Computed values

Calculations on the reaction S-S + CH3OH → S-OCH3 + H-S of one molecule with one S-S bond in amorphous GeS2 (at one 2.06 Å bond picked for a low product, with the attacked S bonded to 1 S and 1 Ge, and the leaving S to 1 S and 1 Ge at an angle of 95° to the bond, at the transition state) with r2SCAN+rVV10 (remark: a learned potential made the glass; the highest of 2 saddles) yield an atoms-in-molecules (AIM) charge on the S undergoing attack of -0.12 e, an AIM charge on the departing sulfur atom of -0.10 e, a Bader charge on the O atom of the molecule of -1.06 e and a net Bader charge on the transferring H of 0.23 e.